DFT results

(110) NiPdCo surface in I4mm, #107, slab thickness = 9.2 Å; DFT-PBE (remark: doubtful: it includes the strain energy of another functional's geometry); γ_surf 2.07 J m-2
(11-20) Al2GaEuAs surface in P3m1, #156, slab thickness = 8.5 Å; DFT-PBEsol; largest local magnetic moment (spin contribution) 6.781 Bohr magnetons
HfTiO4 in I41/a; SevenNet-0 (machine-learned potential); volume per atom 10.7 Å3/atom
ordered Ge0.5SiSn0.5C in P3m1, #156, Ga_Ge defect, 1-in-4 replacement; WC; near-Fermi-level density of states (DOS, window half-width ≈ 0.4 eV) 0.128 states/eV per atom
Si2COS in Cc, #9, neutral v_C defect, 30 atoms per supercell; DFT-PBEsol; mean radial shift ⟨Δr⟩ of the defect's first neighbours (negative if inward) -0.144 Å; max. displacement of host atoms 0.613 Å
InGaS2 in R3m, sheet, 4 layers; DFT (LDA); hole effective mass mh* harmonically averaged over directions 3.099 m_e
WSi2, film, in (0001) orientation,, ≈9-Å-thick layer; DFT-PBE; lattice parameter along the a axis 4.615 Å; unit cell dimension b 7.993 Å; mean nearest-neighbor separation 2.496 Å; vertical height h between the lowest and highest atoms 6.781 Å
Pt15Ni in Im-3m, #229; vdW-DF; near-Fermi-level density of states (DOS, window half-width ≈ 0.4 eV) 1.629 states/eV per atom
(001) ordered Hf0.5Zr0.5O2 surface in P2_1/c, #14, slab thickness = 8.0 Å; DFT-PBE; VBM depth below vacuum 6.34 eV
ordered Ge0.4Si0.6 in C2/m, #12; PET-OMat-S (machine-learned potential); volume per atom 21.6 Å3/atom
hafnon (HfSiO4), (110)-oriented surface, slab thickness = 9.4 Å; HSE06@PBE; VBM depth below vacuum 9.16 eV
(110) TiLaSi2 surface in Pmn2_1, #31, slab thickness = 10.1 Å; DFT-PBE; γ_surf 1.03 J m-2